Simulation summary

Q: What does HSE06 hybrid DFT give for MgZn$_6$O$_7$ in Imm2?
A: The calculated maximum gap around the Fermi energy is 2.660 eV and the calculated energy gap between occupied and unoccupied states is 2.660 eV.

Q: What does DFT-LDA give for neutral V$_{\mathrm{S}}$ (site 2 of 3) in a sheet of ZnPS$_3$ (30-atom supercell)?
A: The calculated maximum gap around the Fermi energy is 2.416 eV and the calculated energy gap between occupied and unoccupied states is 2.416 eV.